{"formula": "N on O's site in a stack of monoclinic HfO2(010) between TiN(001) electrodes with 7.5 more O per nm²", "case": "1.5 Å from the electrode's outer plane at interface 1, at a site bonded to 1 Hf + 1 Ti, 9.4×10¹³ per cm²", "xc": "LAK", "remark": "one site in one model", "number of electrons donated to the metal gate by the defect, Bader partitioning": -0.43, "charge state of the N atom by Bader charge partitioning [e]": -1.48}
{"formula": "O-site N in TiN(111)/o-phase Hf0.5Zr0.5O2/TiN(111)", "case": "1.4 Å from the outermost electrode layer at interface 2, site with 2 Hf + 3 Ti nearest neighbours, areal density 6.3×10¹³ cm⁻²", "xc": "r2SCAN", "remark": "one site in one model", "number of electrons donated to the metal gate by the defect, Bader partitioning": -0.20, "N–Ti bond length, the shortest bond of the N atom [Å]": 2.08, "charge state of the N atom by Bader charge partitioning [e]": -1.84}
{"formula": "O vacancy in a stack of monoclinic HfO2(010) sandwiched between W(110) electrodes", "case": "1.7 Å from the outermost electrode layer at interface 1, site with 1 Hf + 2 W nearest neighbours, areal density 9.4×10¹³ cm⁻²", "xc": "HSE06", "remark": "one site in one model", "number of electrons donated to the metal gate by the defect, Bader partitioning": 1.02}
{"formula": "N on O's site in a stack of amorphous ZrO2 between TiN(001) electrodes", "case": "2.1 Å from the electrode's outer plane at interface 1, at a site bonded to 1 Ti + 3 Zr, 8.6×10¹³ per cm²", "xc": "r2SCAN", "remark": "one site in one model; includes another atom's leaving its site", "number of electrons donated to the metal gate by the defect, Bader partitioning": 0.26, "N–Ti bond length, the shortest bond of the N atom [Å]": 2.1, "charge state of the N atom by Bader charge partitioning [e]": -1.70}